[r2SCAN+rVV10] antiparallel bilayer of GaSe-type AlSe on SnS2 midway between AbC AccA and AbC BaaB stacking, registry given bottom first, anions in caps, strained to a shared lattice constant a (remark: not checked against measurements): energy relative to AbC AccA stacking = 16.16 meV per unit cell, d_int (distance between the layers' facing atomic planes) = 3.330 Å, electrostatic potential jump from the vacuum below to the vacuum above = 67.6 mV
[HSE06-D3(BJ) on r2SCAN+rVV10 geometries] bilayer of GaSe-type GaInS2 (S-Ga-In-S from the bottom) on SnS2 in AbC CbbC stacking, registry given bottom first, anions in caps, strained to a shared lattice constant a (remark: not checked against measurements; sensitive to the layer spacing, which this method didn't relax): energy relative to AbC AccA stacking = 105.03 meV per unit cell